Calculated properties

Calculations on the (0 1 0) facet of LiSi3P3 (space group No. 55) with r²SCAN yield a surface energy of 0.3 J m⁻². Calculations on the (11-20) surface of Ca3(AsO4)2 (space group R-3m) with r²SCAN+rVV10 yield a surface energy of 1.0 J m⁻². With r²SCAN+rVV10, we obtain for the (1 0 0) facet of HgIrGd2 (space group No. 225) a surface energy of 1.3 J m⁻². With r²SCAN, we obtain for the (3 1 -1) facet of Ga3NiHf2 (space group No. 8) (ISPIN = 1) a surface energy of 1.7 J m⁻².